Within ωB97M-V/SMD//B3LYP-D4 with no outer waters, Mg(C6H5O7)(OH)(H2O)2²⁻ (aq) (octahedral, singlet, ligand bound by 1 alcohol OH and 2 carboxyl O, protonated at coordinated alcohol O; ligand, in any protonation state: citrate) is found to have an intrinsic atomic orbital (IAO) charge of the Mg atom of 1.64 e, an intrinsic atomic orbital (IAO) charge of the citrato ligand of -2.82 e, a mean IAO fragment charge per aquo ligand of 0.04 e, a hydroxo ligand charge q(OH) from IAO population analysis of -0.90 e and a highest IAO charge on any H atom of 0.428 e.